HSE06 on r²SCAN geometries run on amorphous indium gallium zinc oxide with an atomic ratio of In:Ga:Zn = 4:1:1, In atom (bonded to 5 O; 3.92 Å from the defect) at an O vacancy with one H 4.0 Å away (charge -1; as H on metal; the missing O was bonded to 4 In; the metals nearest to the vacant site are In at 1.7 Å, In at 1.9 Å, In at 2.0 Å, Zn at 3.7 Å and Ga at 3.8 Å) (remark: such values missed their lab check, which had only other elements; a learned potential made the glass; metals trap two of the electrons, and in HSE06 such forms are almost never as stable as charge +1) finished: C_Q (e²qQ/h) of ¹¹⁵In = -159 MHz
r²SCAN run on orthorhombic SBT [Cmc21], Fe atom occupying a Ta lattice site (Fe_Ta) (remark: this charge state isn't settled) finished: Bader charge on Fe for defect charge state q = +3 = 1.92 e, Bader charge on Fe for defect charge state q = +2 = 1.87 e
r²SCAN+rVV10 run on H-covered Ge(111) with one adatom bound to each topmost Ge, etch step (*Ge)GeF3 + HF(g) + H2O(g) → *GeH + GeF4(g) + H2O(g) (HF breaking the last Ge-Ge back bond, with H2O as the proton's relay; once the site has reacted with 2 HF), 1.25 nm² surface cell (remark: this method missed its lab check on barriers; a barrierless path may exist; a lower path may exist; other bonds change too) finished: barrier height ΔE‡ above the adsorbed pre-reaction complex = 1.96 eV, ΔE‡ measured from the separated reactants = 0.93 eV
LAK on r²SCAN geometries run on amorphous indium gallium zinc oxide with an atomic ratio of In:Ga:Zn = 5:1:6, O atom (bonded to 2 In and 1 Zn; to 3 In and 1 Zn without the defect; 3.37 Å from the defect) at interstitial H (charge +1; as a hydroxyl; nearest metals In at 2.6 Å, In at 2.6 Å, Zn at 2.7 Å, Zn at 2.7 Å and In at 3.0 Å) (remark: such values missed their lab check; a learned potential made the glass) finished: NQCC C_Q for ¹⁷O = 1.13 MHz
r²SCAN ΔSCF on r²SCAN+rVV10 geometries run on hydroxylated hexagonal La2O3(0001) (10.0 OH/nm²), O atom (in C5H7O2; bonded to C, and to La of the surface) of reacted acetylacetone (enol) (split into C5H7O2 (on La) and H (on O)), at a coverage of 0.83/nm² (remark: its lab check passed, but had no case like this; one of several forms of this termination; the surface is metastable, as it has a lower form; the substrate's O line converged slowly; other products may be lower) finished: initial-state contribution to the O 1s core-level shift relative to the substrate peak = 1.92 eV
r²SCAN-D4//ωB97X-D3(BJ) run on gas-phase dissociative ionization e⁻ + Hf(OMe)4(OMe2) → Hf(OMe)4⁺ + Me2O + 2 e⁻ (remark: not checked against measurements) finished: thermochemical threshold at 0 K = 9.22 eV
rev-vdW-DF2//r²SCAN+rVV10 run on OH adsorbed on hydroxylated α-Al2O3(0001), with 5.1 terminal OH and 5.1 bridging OH per nm², not dissociated, surface concentration 0.73E14 cm-2 (remark: not checked against measurements; the gap nearly closes, so it's sensitive to the cell and method; at best metastable, as a reacted form is lower in r2SCAN+rVV10; a bond of the surface opens) finished: adsorbate binding energy Eb (more negative = stronger binding) = -1.61 eV
optB88-vdW//rev-vdW-DF2 run on the reaction chd* → cyclo[CH2CHCHCHCHCH]* + H* on Mo(110) precovered with 1.7 C6H6 per nm², 1.75 nm² cell, chd: 1,3-cyclohexadiene (remark: the same calculation in rev-vdW-DF2 missed its lab check on clean surfaces' barriers; any barrier to entering the layer is left out) finished: energy of the activated complex relative to the reactant in the gas phase = -2.12 eV
HSE06 on r²SCAN geometries run on amorphous In-Ga oxide (In:Ga = 1:2), In atom (bonded to 6 O; 2.80 Å from the defect) at interstitial H (charge +1; as a hydroxyl; nearest metals Ga at 2.4 Å, Ga at 2.5 Å, In at 2.5 Å, Ga at 2.6 Å and In at 2.8 Å) (remark: such values missed their lab check, which had only other elements; a learned potential made the glass) finished: C_Q (e²qQ/h) of ¹¹⁵In = 248 MHz
RPBE//r²SCAN+rVV10 run on (111) surface of CaF2, reaction Ca* + 2 F* + 2 Ga(NMe2)3(g) → Ca vacancy + Ca(NMe2)2(g) + 2 GaF(NMe2)2(g) at a top Ca atom (originally bonded to 7 F), 1.52 nm² surface cell (remark: r2SCAN+rVV10 missed its lab check on which materials etch) finished: overall reaction energy, normalised to the number of atoms removed = 6.28 eV
RPBE//rev-vdW-DF2 run on adsorbed cyclo[CH(SiI3)CHCHCHCH] on the Si-terminated Mo5Si3(110) surface (remark: the same calculation in rev-vdW-DF2 missed its lab check; some starts fell apart, so it may be short-lived) finished: adsorption energy ΔE_ads (exothermic negative) = -0.23 eV, energy of formation from HI(g), SiH4(g), CH4(g) and H2(g) = 4.64 eV
HSE06-D3(BJ) run on β-Si3N4(10-10) covered with NH2 (4.5 nm⁻²) and NH (4.5 nm⁻²), band of the antisymmetric N-H stretch of hydrogen-bonded NH2 bonded to Si (2 modes per cell) at the reacting site before the step N-H* + SiMe3(NMe2) → N-SiMe3* + HNMe2, cell area 1.3 nm² finished: average bond length for the stretching mode = 1.013 Å
BEEF-vdW on rev-vdW-DF2 geometries run on bare anatase TiO2(101), ordered monolayer of the phosphonic acid C6H6F9O3P (R-PO(OH)2 → RPO3H* + H*, R = 1H,1H,2H,2H-perfluorohexyl, H* on a surface anion), 2.58 molecules per nm², 1 per cell (remark: this kind of calculation missed its lab check; such changes were mostly too negative) finished: work function change upon coating (vacuum level shift, no band bending) = 0.05 eV
GGA-PBEsol run on H diffusion along the coincidence interface of Cu(111) with Ta-terminated trigonal Ta2N(0001), commensurate 13:9 interface supercell, rotated 13.9°, Ta2N strained -1.2%/-1.2% (remark: the same calculation in r2SCAN missed its lab check; an idealized interface) finished: activation energy Q for diffusion parallel to [-101], incl. any defect formation = 0.51 eV, activation energy Q for diffusion parallel to [1-21], incl. any defect formation = 0.51 eV, change in diffusion activation energy from bulk to boundary (direction of lowest activation energy) = 0.10 eV, Qgb,min − Q_bulk + E_seg = -0.35 eV
HSE run on monoclinic zirconium dioxide, Sr–vacancy defect pair (Sr_Zr–V_O), charge -1, spin 1/2, on the O site with 3 Zr at a mean 2.09 Å, about C1 symmetry, nucleus: Zr with 6 O at 2.07 to 2.18 Å, with the most spin (remark: not checked against measurements) finished: quadrupole interaction constant eQV_zz/h for zirconium-91 = -55.6 MHz, EFG asymmetry (Vxx − Vyy)/Vzz = 0.34
HSE06 + one-dimensional multiphonon theory run on β-gallium(III) oxide, Ca–vacancy defect pair (Ca_Ga–V_O), Ga site: 6-fold O coordination, mean distance 2.00 Å, O site: 3-fold Ga coordination, mean distance 1.87 Å, net moment 1 μB (q = 0) and 0 μB (q = -1), metastable geometry for q = 0 (remark: one charge is never the lowest (negative U); such values missed their lab check badly, and real capture can be far faster) finished: direct nonradiative multiphonon electron capture cross section at room temperature, initial charge state 0 = 4.3e-14 cm², direct nonradiative multiphonon electron capture cross section at T = 150 K, initial charge state 0 = 3.8e-14 cm², direct nonradiative multiphonon electron capture cross section at T = 450 K, initial charge state 0 = 4.6e-14 cm², Cn (300 K, direct multiphonon capture, defect charge q = 0 before capture) = 9.7e-07 cm³/s, Ea of the electron capture cross section around 300 K, defect initially in charge state 0 = 0.01 eV